Simulation summary

* Sr7Ni2MnO12 (C2): DFT (r2SCAN) maximum spin magnetic moment on a single atom 3.690 Bohr magnetons
* chromium(II) orthosilicate (Fddd), under uniaxial strain of +3% in the [001] direction: DFT (LDA) maximum spin magnetic moment on a single atom 3.548 Bohr magnetons
* FeLiO$_4$Rh (Imma): PBE+U maximum spin magnetic moment on a single atom 4.220 Bohr magnetons
* FeGeO$_4$Tl (P2$_1$3): PBE+U maximum spin magnetic moment on a single atom 4.240 Bohr magnetons
* FeNiO$_6$Sr$_3$ (R-3c): PBE+U maximum spin magnetic moment on a single atom 4.230 Bohr magnetons
* AlBa$_3$O$_9$V$_2$ (Cm): PBE+U maximum spin magnetic moment on a single atom 1.000 Bohr magnetons
* Ge$_4$Mn$_6$Ni (R-3m): DFT-PBE maximum spin magnetic moment on a single atom 2.380 Bohr magnetons
* CaF$_6$LiV (P-31c), lattice parameters set to LiCaInF$_6$ values: PBE+U maximum spin magnetic moment on a single atom 1.859 Bohr magnetons
* MnTe$_2$Zn (R3m): DFT-PBEsol (remark: not the ground state) maximum spin magnetic moment on a single atom 4.227 Bohr magnetons
* NaNdS$_2$ (R-3m), +1% biaxial strain in (0001), no Poisson relaxation: DFT-PBE maximum spin magnetic moment on a single atom 3.023 Bohr magnetons, E$_{strained}$ − E$_{unstrained}$ 1.733 meV atom⁻¹, mean biaxial stress (tension positive) 1.112 GPa
* As$_2$GdK$_3$S$_8$ (C2/c): PBE+U maximum spin magnetic moment on a single atom 6.870 Bohr magnetons
* B$_4$FeLi$_6$O$_{10}$ (P-1): PBE+U maximum spin magnetic moment on a single atom 3.750 Bohr magnetons